DFT results

- Cd3UO6 (space group P21/c), species: H2O: r2SCAN energy liberated on incorporation of H2O 0.79 eV per molecule, first-step H2O uptake by mass 5.4 %